Calculated properties

Q: What does r2SCAN give for InSc$_{2}$Te$_{4}$ [Cmcm, No. 63]?
A: The calculated band gap is 0.00 eV.

Task: estimate the r2SCAN result for Hg$_{3}$P$_{6}$Pd$_{20}$ [Fm$\bar{3}$m, No. 225].
Answer: net magnetic moment 0.00 μB/atom